Formula; Space group; Case; Method; Mean distance to the nearest neighbour [Å]; Distance between the film's outermost nuclei [Å]; Shortest distance between two atoms [Å]
(101)-oriented tetragonal SmCo2Ge2 surface; I4/mmm; 11.0 Å slab; GGA-PBEsol; 2.410; 10.24; 2.208